We ran r²SCAN on KRh2P2 (I4/mmm) and found that its electron-phonon resistivity at 300 K is 19.9 μΩ cm.
When ordered SrTe0.25Se0.75 (R3m) is calculated with r²SCAN+rVV10, the D_calc is 3.43 g/cm³, the formation energy ΔE_cp relative to the most competing phases is 387 meV/atom and the energy of cohesion is 4.21 eV/atom.
We ran GGA-PBEsol on the (121) surface plane of Tb2Co3Ge5 (Ibam) and found that its work function is 3.36 eV.
When α-trizinc divanadate is calculated with HSE06, on the structure from r²SCAN, the high-frequency dielectric constant (HSE06) is 4.22.
When calcite-type scandium orthoborate (temperature: 300, carriers: electrons, doping: 19) is calculated with r²SCAN, the longitudinal (P-wave) modulus fed into AMSET is 293 GPa.
When NdMgHg (P-62m) is calculated with r²SCAN, the E_form is -0.48 eV/atom.
When Ba3Bi4O12 (Im-3m) is calculated with r²SCAN, the root-mean-square Fermi speed ⟨v_F²⟩^(1/2) is 8.93 10⁵ m/s, the plasma energy along the a direction is 3.16 eV, the plasma energy along the b direction is 3.16 eV and the plasma frequency for light polarized along c is 3.16 eV.
When ZnPt3O6 (Cmmm) is calculated with HSE, the lattice thermal conductivity along the a axis at 300 K from the Boltzmann transport equation with HSE06 is 22.33 W m⁻¹ K⁻¹, the b-axis lattice thermal conductivity at 300 K (HSE06, phonon BTE) is 16.93 W m⁻¹ K⁻¹, the κ_L,c (300 K, BTE, HSE06) is 30.64 W m⁻¹ K⁻¹, the κ-weighted median phonon MFP (HSE06, BTE, 300 K) is 116.7 nm, the orientation-averaged phonon thermal conductivity at 300 K excluding phonon-isotope scattering (BTE with the HSE06 hybrid functional) is 23.66 W m⁻¹ K⁻¹ and the Γ_4ph/Γ_total of heat-carrying modes (300 K, BTE, HSE06) is 11.6 %.